DFT results

formula; symmetry; observed; theory; result
LiMnO2; C2; LiMnO2 (orthorhombic, Pmmn): density 4.2 g/cm³; r2SCAN; "mass per unit volume 4.37 g/cm3; decomposition energy (negative if stable) 36 meV/atom; cohesive energy (E_coh) 4.78 eV per atom"
Zr5MnSn3; P63/mcm; -; r2SCAN; "mass per unit volume 7.43 g/cm3; decomposition energy (negative if stable) 73 meV/atom; cohesive energy (E_coh) 5.10 eV per atom; DOS(E_F) 0.89 per eV per atom"